PBEsol ΔSCF on r2SCAN+rVV10 geometries run on uncovered (0001) face of ruthenium, surface Ru atom (bonded to 9 Ru, and to F of the adsorbate; level with the adsorbate-free surface's top heavy atom; one of 3 alike) beside intact adsorbed TiF4, θ = 0.99 nm⁻² (remark: its lab check passed, but had no case like this) finished: Ru 3d5/2 core-level binding energy relative to EF (calibrated against one experimental peak) = 279.86 eV, Ru 3d5/2 chemical shift referenced to the substrate's own Ru 3d5/2 line = -0.13 eV
r2SCAN run on polar orthorhombic (Pca21) HfO2 with La on 6.25% of the cation sites and compensating vacancies on 1.56% of the O sites, biaxially strained (-3%) (111) film, single Hf30La2O63 SQS, coherent polarization reversal, O-crossing path through Pbcm (cation planes traversed) (remark: the same calculation in r2SCAN+rVV10 missed its lab check; real films switch at far lower fields) finished: intrinsic coercive field for forward switching, from the steepest slope of the energy path = 15.3 MV/cm, intrinsic coercive field for backward switching, from the steepest slope of the energy path = 16.9 MV/cm
HSE06 run on MgZn7Se8 in F-43m, interstitial As, an ordered alloy (remark: the guest may have taken a host atom's site) finished: shortest As–Se bond length, q = +3 = 2.40 Å
optB86b-vdW on r2SCAN geometries run on cubic AlRu in Pm-3m, Sb in solid solution, rich limits from the elemental reference phases or the onset of spontaneous vacancy formation, neglecting secondary compound phases (remark: the same calculation in r2SCAN missed its lab check; may not be converged with the cell's size; this route is in doubt) finished: Q (V_Ru mechanism, equilibrium, Ru-rich, from the most stable site) = 5.70 eV, activation energy for Ru-vacancy-mediated diffusion at equilibrium under Al-rich conditions, referenced to the most stable site = 2.65 eV
HSE06 on r2SCAN geometries run on amorphous ternary oxide containing gallium and zinc in a mole ratio of 1 to 5, H atom (neighbours Zn at 1.67 Å (which has 3 O), Zn at 1.74 Å (4 O), Zn at 2.22 Å (4 O); nearest O at 2.41 and 2.65 Å) at interstitial H (charge -1; as H on metal; nearest metals Zn at 1.7 Å, Zn at 1.7 Å, Zn at 2.2 Å, Zn at 2.8 Å and Zn at 3.4 Å) (remark: such values missed their lab check, which had only other elements; a learned potential made the glass; usually not the lowest form at this charge) finished: ²H quadrupolar coupling constant (C_Q) = 0.054 MHz, quadrupolar asymmetry = 0.25
r2SCAN+rVV10 run on clean CoSi2(111) with the surface stacking sequence Si/Co/Si, Br atom (bonded to Si and Co of the surface) of reacted TiBr4 (split into Br3Ti (on Co and Si) and Br (on Co and Si)), θ = 0.91 nm⁻² (remark: other products may be lower) finished: Br–Si bond length to the surface = 2.29 Å, Br–Co bond length to the surface = 2.54 Å, height above the topmost non-hydrogen atom of the adsorbate-free surface = 1.9 Å
r2SCAN run on rhombohedral GaInZnO4 in R3m, Au atom occupying an In lattice site, ordered approximant, zero net defect charge finished: distance between Au and its 4 nearest O neighbours = 2.06 Å, Au–O bond-stretching force constant (4 nearest O neighbours) = 10.4 eV/Å², separation between gold and its 5th closest neighboring oxygen atom = 2.60 Å, Au–O stretching force constant for the 5th nearest O atom = 1.3 eV/Å², separation between gold and its 6th closest neighboring oxygen atom = 2.63 Å, Au–O stretching force constant for the 6th nearest O atom = 1.1 eV/Å²
HSE06 on r2SCAN geometries run on amorphous In-Ga-Zn oxide (In:Ga:Zn = 2:1:2), O atom (bonded to 3 In and 1 Zn; 3.94 Å from the defect) at interstitial H (charge +1; as a hydroxyl; nearest metals In at 2.5 Å, In at 2.5 Å, In at 2.7 Å, Zn at 3.0 Å and In at 3.3 Å) (remark: such values missed their lab check; a learned potential made the glass) finished: oxygen-17 quadrupolar coupling C_Q = 1.32 MHz